Li₈AuIn₂ in R3̄m, rhombohedral by r2SCAN meta-GGA => absorption of a small sphere in water (400 to 700 nm) 43 μm²/μm³, absorption of a small sphere in water (700 to 1350 nm) 3.4 μm²/μm³
CaTaNb₂O₈ in Cmmm, orthorhombic by r2SCAN meta-GGA => absorption of a small sphere in water (400 to 700 nm) 0.69 μm²/μm³, absorption of a small sphere in water (700 to 1350 nm) 5.8 μm²/μm³